crystal  space group  case  functional  lattice thermal conductivity along the most conductive direction at 600 K from the Boltzmann transport equation with HSE06 [W/(m·K)]  orientation-averaged phonon thermal conductivity at 600 K excluding phonon-isotope scattering (BTE with the HSE06 hybrid functional) [W/(m·K)]  relative weight of the four-phonon channel in the scattering of phonons that carry heat, from HSE06-based Boltzmann transport at 600 K [%]  phonon mean free path at which the normalized cumulative κL reaches 0.5 (BTE with HSE06, T = 600 K) [nm]  lattice thermal conductivity κa at 600 K (Boltzmann transport, HSE06 hybrid functional) [W/(m·K)]  bb component of the lattice thermal conductivity tensor at 600 K (BTE with HSE06 force constants) [W/(m·K)]
chalcopyrite ZnGeP2  I-42d  temperature: 600  HSE  18.71  18.67  16.3  217.9  17.77  17.77
IrSb₂  P2₁/c  temperature: 600  HSE  11.38  10.57  5.8  56.6  10.21  10.98